Simulation summary

formula; space group; system; theory; smallest-magnitude principal component of the ⁷Li HFC tensor [MHz]; A(⁷Li) principal value (middle in magnitude) [MHz]; ⁷Li principal hyperfine coupling constant of largest magnitude [MHz]
wurtzite AlN; P63mc; Ga on Al's site next to Li on Al's site, charge 0, spin 1, about Cs symmetry, nucleus: Li with 4 N at 1.90 to 2.27 Å, part of the defect, 2.21 Å from the atom with the most spin; DFT-HSE06; -5.84; -6.95; -10.9
monoclinic HfO2; P21/c; Ti on Hf's site next to interstitial Li, charge -1, spin 1, about C1 symmetry, nucleus: Li with 5 O at 1.88 to 2.14 Å, 1 Ti at 2.31 Å and 1 Hf at 2.67 Å, part of the defect, 2.31 Å from the atom with the most spin; DFT-HSE06; 6.52; 6.58; 14.6
β-Ga2O3; C2/m; Li–In complex (Li_Ga–In_Ga), charge -1, spin 1/2, on the Ga site with 4 O at a mean 1.84 Å and the Ga site with 6 O at a mean 2.00 Å, about C1 symmetry, nucleus: Li with 4 O at 1.83 to 2.00 Å, part of the defect, 2.0 Å from the atom with the most spin; DFT-HSE06; 3.31; -5.52; -6.01